Task: estimate the r²SCAN+rVV10 result for monoclinic ScNbO4(010) grown on cubic BaTe(100).
Answer: work of separation 1.02 J/m², shortest distance across 2.82 Å and interface dipole 0.288 eV

Q: What does r²SCAN+rVV10 give for Pnma Ni2Si(001) on Fm-3m ScS(100)?
A: The work of separation is 2.18 J/m², the shortest distance across is 2.17 Å and the contact potential is 1.99 eV.